{"formula": "InBNAs", "sg": "R3m, No. 160", "xc": "DFT-HSE06", "remark": "doubtful: it includes the strain energy of another functional's geometry", "formation energy per atom [eV/atom]": 0.26}
{"formula": "GaZn₂LaGe", "sg": "Imm2, No. 44", "xc": "DFT (LDA)", "formation energy per atom [eV/atom]": -0.49}
{"formula": "Ga₄AsBi₃", "sg": "R3m, No. 160", "xc": "optPBE-vdW", "formation energy per atom [eV/atom]": -0.04}
{"formula": "La₂AsSe", "sg": "R3̄m, No. 166", "xc": "DFT-PBEsol", "formation energy per atom [eV/atom]": -1.83}
{"formula": "Zr3PdAl3Ge2", "sg": "P-62m", "xc": "PET-OMat-S (machine-learned potential)", "formation energy per atom [eV/atom]": -0.69}
{"formula": "L12 TiCo3", "sg": "Pm-3m", "xc": "PET-OMat-S (machine-learned potential)", "formation energy per atom [eV/atom]": -0.27}
{"formula": "TiNbSSe₃", "sg": "P3m1, No. 156", "xc": "rVV10", "formation energy per atom [eV/atom]": -0.96}
{"formula": "BeCdZn4S2TeSe3", "sg": "P1", "xc": "DFT-r2SCAN", "formation energy per atom [eV/atom]": -0.81}
{"formula": "ordered Cd₀.₅Hg₀.₂₅Zn₀.₂₅Se", "sg": "P3m1, No. 156", "xc": "PET-MAD-S 1.6+D3(BJ) (machine-learned potential)", "formation energy per atom [eV/atom]": -0.62}
{"formula": "Bi₄As₂S₃", "sg": "P3̄m1, No. 164", "xc": "r²SCAN+D3(BJ)", "formation energy per atom [eV/atom]": -0.25}
{"formula": "B3Al2P4As", "sg": "R3m", "xc": "vdW-DF3-opt1", "remark": "doubtful: it includes the strain energy of another functional's geometry", "formation energy per atom [eV/atom]": -0.18}
{"formula": "Ga₇P₃As₃Sb", "sg": "R3m, No. 160", "xc": "DFT (LDA)", "remark": "doubtful: it includes the strain energy of another functional's geometry", "formation energy per atom [eV/atom]": -0.31}